- ordered Ti2Ga2.5Al0.5 (P4/m, no. 83): DFT (r2SCAN) interband ε2 (3 eV) 17, interband ε2 (5 eV) 16
- WCo2Rh (Cmcm, no. 63): DFT (r2SCAN) nearest neighbours (W–Co) 2.52 Å, nearest neighbours (Co–Rh) 2.55 Å
- ScIr2Ga7 (I4/mmm, no. 139): DFT (r2SCAN) field gradient Vzz (Sc) -0.63 ×10²¹ V/m², field gradient's asymmetry (Sc) 0.00, quadrupole coupling size (Sc) 3.34 MHz, highest NQR line (Sc) 0.717 MHz
- LiBaTiF6 (C2/c): r2SCAN+U electron density of states mass 29 m_e, effective density of conduction states at 300 K 3.9e+21 per cm³, distance to the next conduction band of its spin 0.00 eV, distance to the conduction bottom of the other spin 0.65 eV, hole density of states mass 22 m_e, effective density of valence states at 300 K 2.6e+21 per cm³
- LaCrO4(OH) (P21/c): DFT (r2SCAN) field gradient Vzz (La) -6.10 ×10²¹ V/m², field gradient's asymmetry (La) 0.82, quadrupole coupling size (La) 30.4 MHz, highest NQR line (La) 6.03 MHz, field gradient Vzz (Cr) 0.96 ×10²¹ V/m², field gradient's asymmetry (Cr) 0.91
- YNb2O6 (C2/m, no. 12): hybrid DFT (HSE06) computed band gap 0.00 eV
- La5Os2O12 (C2/m, no. 12): DFT (r2SCAN) cohesive energy with spin-orbit coupling 6.51 eV/atom
- Ba4BiSbO (I4mm): r2SCAN+rVV10 quadrupole coupling size (Sb) 35.7 MHz, highest NQR line (Sb) 10.7 MHz, field gradient Vzz (O) 2.79 ×10²¹ V/m², field gradient's asymmetry (O) 0.00, quadrupole coupling size (O) 1.73 MHz, highest NQR line (O) 0.518 MHz